Simulation summary

At the r2SCAN on r2SCAN+rVV10 geometries level, a C atom (bonded to H, O and 2 C) of intact adsorbed iPrOH on hydroxylated monoclinic HfO2(001), with 7.6 bridging OH per nm² (coverage 0.95 per nm²) shows an initial-state Bader charge of C (no core hole) of 0.45 e, a net Bader charge of the core-ionized carbon atom, core-hole charge included of -0.59 e and a ΔN_Bader of the adsorbate (core-hole state minus ground state, overestimates charge transfer) of 0.11.